{"formula": "BiNbLi2O6", "sg": "R-3, no. 148", "case": "(11-20) surface plane, film thickness 5.2 Å", "xc": "MACE-MPA-0 (machine-learned potential)", "surface energy σ [J m-2]": 0.67}
{"formula": "BP", "case": "thin (110)-oriented layer, ≈10-Å-thick layer", "xc": "HSE06@PBE", "calculated smallest valence-to-conduction band gap at the same k-point [eV]": 2.346}